First-principles data

According to r2SCAN+U, CoGa2TiO6 (#146) has an rms displacement of O along c at 298 K of 0.076 Å and a root mean square atomic displacement (O, ⊥ c, 298 K) of 0.068 Å.

At the r2SCAN meta-GGA level, Sr6CaSn(BO3)6 (R-3) shows a largest phonon frequency in the Brillouin zone of 1373 cm-1, a highest zone-center longitudinal optical phonon frequency of 1373 cm-1, a mean vibrational frequency of 471 cm-1, a Debye temperature ΘD based on the mean phonon frequency ⟨ω⟩ of 903 K, a largest phonon band gap of 215 cm-1 and a ZPVE of 87.5 meV atom⁻¹.